uncovered (0001) face of ruthenium, surface Ru atom (bonded to H and 9 Ru, and to Si of the adsorbate; 0.1 Å above the adsorbate-free surface's top heavy atom) beside reacted SiHMe3 (split into C3H9Si (on Ru) and H (on Ru)), coverage 0.99 × 10¹⁴ cm⁻² / r2SCAN on r2SCAN+rVV10 geometries (remark: other products may be lower) / ground-state q_Bader(Ru): -0.21 e / Bader charge on Ru in the core-hole state, including the charge of the hole: -0.48 e
ZnInGaO4 [R3m], Na on Ga's site, ordered model, charge -2 / PBEsol (remark: its small supercell probably lowers the symmetry) / on-site IFC of Na (softest axis): 6.9 eV/Å² / middle eigenvalue of the on-site force-constant matrix of Na: 7.9 eV/Å² / on-site force constant of Na along the stiffest direction: 7.9 eV/Å²